According to HSE06 (partly with r2SCAN force constants) + T-matrix and Boltzmann transport, Ca on Al's site in wurtzite AlN (space group P63mc) (charge -1, no free-carrier scattering, averaged over directions) (remark: the same calculation in r2SCAN missed its lab check on dopants that give free carriers; the defect's scattering is probably a little low) has a κL at 300 K with 1 × 10¹⁷ defects/cm³ of 339 W/m-K, a phononic thermal conductivity at 300 K with 1 × 10¹⁸ defects per cubic centimeter of 331 W/m-K, a phonon contribution to the thermal conductivity at 300 K with 1 × 10¹⁹ defects per cm³ of 281 W/m-K, a lattice heat conductivity for 1 × 10²⁰ defects per cubic centimetre at 300 K of 161 W/m-K and a phonon thermal conductivity at 300 K and a defect density of 1 × 10²¹ cm⁻³ of 58.7 W/m-K.

According to r2SCAN + T-matrix and Boltzmann transport, H on a lattice site in germanium-I (net charge -3, off-centre H in the optimised geometry, akin to an interstitial with an adjacent vacancy, scattering by mobile carriers omitted) (remark: this method missed its lab check on dopants that give free carriers; rough, as it's largely extrapolated to long waves; rough, as its electronic state depends on the k-points; rough, as an atom is too loosely held to be harmonic; sensitive to a small gap between the defect's levels) has a phonon thermal conductivity at 300 K and a defect density of 1 × 10²¹ cm⁻³ of 6.17 W/m-K.

According to HSE06 (partly with r2SCAN force constants) + T-matrix and Boltzmann transport, a substitutional Hf impurity at the Al site in alpha-aluminium oxide (space group R-3c, #167) (direction-averaged, q = +1, n_def = 1e20 cm⁻³, carrier-phonon scattering not included) (remark: the same calculation in r2SCAN missed its lab check on dopants that give free carriers; the defect's scattering is probably a little low; may not be converged in the phonon mesh) has a lattice contribution to thermal conductivity at 300 K including boundary scattering with Lb = 20 nm of 10.6 W/m-K, a lattice contribution to thermal conductivity at 300 K including boundary scattering with Lb = 100 nm of 15.7 W/m-K and a lattice contribution to thermal conductivity at 300 K including boundary scattering with Lb = 1000 nm of 21.3 W/m-K.

According to r2SCAN + T-matrix and Boltzmann transport, a substitutional Ni impurity at the Si site in 4H-carborundum (4H polytype, hexagonal silicon site, q = -1, 3 unpaired spins, without phonon-carrier scattering, defect density 1e20 cm⁻³, orientation-averaged) (remark: this method missed its lab check on dopants that give free carriers; leaves out scattering by the defect's spin or reorientation) has a κ_lat at 300 K with the defects modeled as pure mass disorder of 271 W/m-K.

At the HSE06 (partly with r2SCAN force constants) + T-matrix and Boltzmann transport level, Ga on Zr's site in monoclinic ZrO2 (space group P21/c) (charge -1, no free-carrier scattering, 1e20 defects/cm³, averaged over directions) (remark: the same calculation in r2SCAN missed its lab check on dopants that give free carriers; the defect's scattering is probably a little low; the host's anharmonic force constants fit less well than usual) shows a lattice contribution to thermal conductivity at 300 K including boundary scattering with Lb = 20 nm of 4.59 W/m-K, a lattice contribution to thermal conductivity at 300 K including boundary scattering with Lb = 100 nm of 6.57 W/m-K and a lattice contribution to thermal conductivity at 300 K including boundary scattering with Lb = 1000 nm of 8.71 W/m-K.

According to PBEsol (partly with r2SCAN force constants) + T-matrix and Boltzmann transport, As on P's site in zinc-blende AlP (space group F-43m) (neutral) (remark: the same calculation in r2SCAN missed its lab check) has a κL at 300 K with 1 × 10¹⁷ defects/cm³ of 82.6 W/m-K, a phononic thermal conductivity at 300 K with 1 × 10¹⁸ defects per cubic centimeter of 81.8 W/m-K, a phonon contribution to the thermal conductivity at 300 K with 1 × 10¹⁹ defects per cm³ of 75.4 W/m-K, a lattice heat conductivity for 1 × 10²⁰ defects per cubic centimetre at 300 K of 52.0 W/m-K and a phonon thermal conductivity at 300 K and a defect density of 1 × 10²¹ cm⁻³ of 23.0 W/m-K.

At the HSE06 (partly with r2SCAN force constants) + T-matrix and Boltzmann transport level, a substitutional Te impurity at the P site in zinc-blende indium monophosphide (q = +1, n_def = 1 × 10²⁰ cm⁻³, no scattering by free carriers) (remark: the same calculation in r2SCAN missed its lab check on dopants that give free carriers) shows a κ_lat at 300 K with the defects modeled as pure mass disorder of 35.7 W/m-K.

According to HSE06 (partly with r2SCAN force constants) + T-matrix and Boltzmann transport, Mg on Sn's site in rutile SnO2 (space group P42/mnm) (charge -2, no free-carrier scattering, 1e20 defects/cm³, averaged over directions) (remark: the same calculation in r2SCAN missed its lab check on dopants that give free carriers; the defect's scattering is probably a little low) has a lattice contribution to thermal conductivity at 300 K including boundary scattering with Lb = 20 nm of 10.6 W/m-K, a lattice contribution to thermal conductivity at 300 K including boundary scattering with Lb = 100 nm of 19.1 W/m-K and a lattice contribution to thermal conductivity at 300 K including boundary scattering with Lb = 1000 nm of 29.7 W/m-K.

According to HSE06 (partly with r2SCAN force constants) + T-matrix and Boltzmann transport, a H interstitial defect in c-boron monoarsenide (neutral charge state with 1 unpaired electron) (remark: the same calculation in r2SCAN missed its lab check; leaves out scattering by the defect's spin or reorientation; from a small supercell, whose images affect the defect strongly; rough, as an atom is too loosely held to be harmonic) has a κL at 300 K with 1 × 10¹⁷ defects/cm³ of 1600 W/m-K, a phononic thermal conductivity at 300 K with 1 × 10¹⁸ defects per cubic centimeter of 1400 W/m-K, a phonon contribution to the thermal conductivity at 300 K with 1 × 10¹⁹ defects per cm³ of 709 W/m-K, a lattice heat conductivity for 1 × 10²⁰ defects per cubic centimetre at 300 K of 201 W/m-K and a phonon thermal conductivity at 300 K and a defect density of 1 × 10²¹ cm⁻³ of 66.6 W/m-K.

At the r2SCAN + T-matrix and Boltzmann transport level, interstitial Fe in C (space group Fd-3m) (charge -1, 1 unpaired electron, no free-carrier scattering) (remark: this method missed its lab check on dopants that give free carriers; leaves out scattering by the defect's spin or reorientation; rough, as it's largely extrapolated to long waves; rough, as its spin state depends on the k-points) shows a phonon thermal conductivity at 300 K and a defect density of 1 × 10²¹ cm⁻³ of 57.8 W/m-K.

At the PBEsol (partly with r2SCAN force constants) + T-matrix and Boltzmann transport level, a substitutional Y impurity at the In site in bixbyite indium sesquioxide (C2 site of the In sublattice, no net charge) (remark: the same calculation in r2SCAN missed its lab check) shows a κL at 300 K with 1 × 10¹⁷ defects/cm³ of 12.8 W/m-K, a phononic thermal conductivity at 300 K with 1 × 10¹⁸ defects per cubic centimeter of 12.8 W/m-K, a phonon contribution to the thermal conductivity at 300 K with 1 × 10¹⁹ defects per cm³ of 12.8 W/m-K, a lattice heat conductivity for 1 × 10²⁰ defects per cubic centimetre at 300 K of 12.6 W/m-K and a phonon thermal conductivity at 300 K and a defect density of 1 × 10²¹ cm⁻³ of 11.5 W/m-K.

At the r2SCAN + T-matrix and Boltzmann transport level, an O interstitial defect in wurtzite gallium mononitride (space group P6_3mc, #186) (charge state +1, 1 unpaired electron, free-carrier scattering neglected, directionally averaged) (remark: this method missed its lab check on dopants that give free carriers; the defect's scattering is probably a little low; leaves out scattering by the defect's spin or reorientation) shows a κL at 300 K with 1 × 10¹⁷ defects/cm³ of 240 W/m-K, a phononic thermal conductivity at 300 K with 1 × 10¹⁸ defects per cubic centimeter of 238 W/m-K, a phonon contribution to the thermal conductivity at 300 K with 1 × 10¹⁹ defects per cm³ of 216 W/m-K, a lattice heat conductivity for 1 × 10²⁰ defects per cubic centimetre at 300 K of 136 W/m-K and a phonon thermal conductivity at 300 K and a defect density of 1 × 10²¹ cm⁻³ of 56.0 W/m-K.

According to HSE06 (partly with r2SCAN force constants) + T-matrix and Boltzmann transport, H on O's site in wurtzite BeO (space group P63mc) (charge -1, H relaxed off the site, like an interstitial beside a vacancy, no free-carrier scattering, 1e20 defects/cm³, averaged over directions) (remark: the same calculation in r2SCAN missed its lab check on dopants that give free carriers; the defect's scattering is probably a little low) has a κ_lat at 300 K with the defect modeled as a pure force-constant perturbation of 162 W/m-K.

According to r2SCAN + T-matrix and Boltzmann transport, a substitutional Er impurity at the Si site in β-trisilicon tetranitride (charge state -1, free-carrier scattering neglected, directionally averaged) (remark: this method missed its lab check on dopants that give free carriers; the defect's scattering is probably a little low; this method makes the pure crystal's conductivity far too high) has a κL at 300 K with 1 × 10¹⁷ defects/cm³ of 203 W/m-K, a phononic thermal conductivity at 300 K with 1 × 10¹⁸ defects per cubic centimeter of 188 W/m-K, a phonon contribution to the thermal conductivity at 300 K with 1 × 10¹⁹ defects per cm³ of 130 W/m-K and a lattice heat conductivity for 1 × 10²⁰ defects per cubic centimetre at 300 K of 49.1 W/m-K.

According to HSE06 (partly with r2SCAN force constants) + T-matrix and Boltzmann transport, a substitutional C impurity at the Zn site in wurtzite zinc monoxide (orientationally averaged, 1×10²⁰ cm⁻³ defects in the +2 charge state, C displaced from the lattice site on relaxation, without phonon–carrier scattering) (remark: the same calculation in r2SCAN missed its lab check on dopants that give free carriers; rough, as an atom is too loosely held to be harmonic) has a κ_lat at 300 K with the defects modeled as pure mass disorder of 48.4 W/m-K.

At the r2SCAN + T-matrix and Boltzmann transport level, a substitutional C impurity at the O site in magnesium monoxide (space group Fm-3m, #225) (charge state -2, free-carrier scattering neglected) (remark: this method missed its lab check on dopants that give free carriers; the defect's scattering is probably a little low) shows a κL at 300 K with 1 × 10¹⁷ defects/cm³ of 53.8 W/m-K, a phononic thermal conductivity at 300 K with 1 × 10¹⁸ defects per cubic centimeter of 53.7 W/m-K, a phonon contribution to the thermal conductivity at 300 K with 1 × 10¹⁹ defects per cm³ of 52.7 W/m-K, a lattice heat conductivity for 1 × 10²⁰ defects per cubic centimetre at 300 K of 46.0 W/m-K and a phonon thermal conductivity at 300 K and a defect density of 1 × 10²¹ cm⁻³ of 29.7 W/m-K.

According to r2SCAN + T-matrix and Boltzmann transport, Mo on Ga's site in α-Ga2O3 (space group R-3c) (charge +3, no free-carrier scattering, 1e20 defects/cm³, averaged over directions) (remark: this method missed its lab check on dopants that give free carriers; the change in the bonds probably reaches beyond the atoms calculated) has a κ_lat at 300 K with the defects modeled as pure mass disorder of 16.1 W/m-K.

At the HSE06 (partly with r2SCAN force constants) + T-matrix and Boltzmann transport level, Gd on Si's site in diamond cubic Si (space group Fd-3m) (charge +1, Gd relaxed off the site, no free-carrier scattering) (remark: the same calculation in r2SCAN missed its lab check on dopants that give free carriers; from a small supercell, whose images affect the defect strongly) shows a κL at 300 K with 1 × 10¹⁷ defects/cm³ of 171 W/m-K, a phononic thermal conductivity at 300 K with 1 × 10¹⁸ defects per cubic centimeter of 157 W/m-K, a phonon contribution to the thermal conductivity at 300 K with 1 × 10¹⁹ defects per cm³ of 112 W/m-K and a lattice heat conductivity for 1 × 10²⁰ defects per cubic centimetre at 300 K of 46.3 W/m-K.

At the HSE06 (partly with r2SCAN force constants) + T-matrix and Boltzmann transport level, an As interstitial defect in boron nitride (space group F-43m, #216) (charge state -1, free-carrier scattering neglected) (remark: the same calculation in r2SCAN missed its lab check on dopants that give free carriers; the defect's scattering is probably a little low; rough, as it's largely extrapolated to long waves; from a small supercell, whose images affect the defect strongly) shows a phonon thermal conductivity at 300 K and a defect density of 1 × 10²¹ cm⁻³ of 82.7 W/m-K.

At the HSE06 (partly with r2SCAN force constants) + T-matrix and Boltzmann transport level, a substitutional Sb impurity at the P site in zinc-blende gallium monophosphide (space group F-43m, #216) (charge q = 0, n_def = 1×10²⁰ cm⁻³) (remark: the same calculation in r2SCAN missed its lab check) shows a κ_lat at 300 K with the defects modeled as pure mass disorder of 48.2 W/m-K and a κ_lat at 300 K with the defect modeled as a pure force-constant perturbation of 93.1 W/m-K.

According to HSE06 (partly with r2SCAN force constants) + T-matrix and Boltzmann transport, a substitutional Ca impurity at the Zn site in IGZO (space group R3m, #160) (ordered model, q = 0, defect density 1e20 cm⁻³, orientational average) (remark: the same calculation in r2SCAN missed its lab check; the real, disordered material conducts heat much less well) has a κ_lat at 300 K with the defects modeled as pure mass disorder of 24.8 W/m-K and a κ_lat at 300 K with the defect modeled as a pure force-constant perturbation of 22.5 W/m-K.

According to r2SCAN + T-matrix and Boltzmann transport, a substitutional Se impurity at the As site in zinc-blende aluminium arsenide (q = +1, n_def = 1 × 10²⁰ cm⁻³, no scattering by free carriers) (remark: this method missed its lab check on dopants that give free carriers; the defect's scattering is probably a little low; the change in the bonds probably reaches beyond the atoms calculated) has a κ_lat at 300 K with the defect modeled as a pure force-constant perturbation of 87.6 W/m-K.

At the PBEsol (partly with r2SCAN force constants) + T-matrix and Boltzmann transport level, a substitutional Er impurity at the Ga site in zinc-blende gallium monoarsenide (space group F-43m, #216) (neutral charge state) (remark: the same calculation in r2SCAN missed its lab check; from a small supercell, whose images affect the defect strongly) shows a κL at 300 K with 1 × 10¹⁷ defects/cm³ of 35.7 W/m-K, a phononic thermal conductivity at 300 K with 1 × 10¹⁸ defects per cubic centimeter of 34.3 W/m-K, a phonon contribution to the thermal conductivity at 300 K with 1 × 10¹⁹ defects per cm³ of 28.2 W/m-K, a lattice heat conductivity for 1 × 10²⁰ defects per cubic centimetre at 300 K of 16.8 W/m-K and a phonon thermal conductivity at 300 K and a defect density of 1 × 10²¹ cm⁻³ of 7.18 W/m-K.